Computed values

Nb4PdAg (Cmmm), on the lattice of Zr4PdAg by HISS+SOC => calculated energy gap 0.00 eV
tetragonal Cs2SrZnBi2 (P-4m2) by HSE06 => calculated energy gap 0.58 eV
hexagonal SnHgSeTe (P6_3mc) by SCAN => calculated energy gap 0.35 eV
tetragonal TiMnPt2 (I4/mmm) by LDA => calculated energy gap 0.00 eV